Nb<sub>4</sub>Zr in C2/m, #12
functional: r2SCAN
net moment: 0.0 μB/atom

Li<sub>3</sub>LuO<sub>3</sub> in R-3, #148, (0001)-oriented surface
functional: r2SCAN
ionization energy: 4.0 eV

AgGaTe<sub>3</sub>Zn in Cm, #8
functional: Boltzmann equation in r2SCAN
share of the lattice thermal conductivity that is tunnelling between modes in r2SCAN at 300 K: 2.10 %
ratio of the best direction's lattice thermal conductivity to the worst's at 300 K by the Boltzmann equation in r2SCAN: 1.30
lattice thermal conductivity in its worst direction at 300 K by the Boltzmann equation in r2SCAN: 2.68 W/(m K)
mean width of the phonons, as a share of their frequency, in r2SCAN at 300 K: 2.1 %
mean lattice thermal conductivity at 300 K by the Boltzmann equation in r2SCAN: 3.04 W/(m K)

Mg2SnSe4 in Pnma
functional: G₀W₀@r2SCAN
computed excess of the least direct gap over the band gap by G0W0, before the exciton: 0.00 eV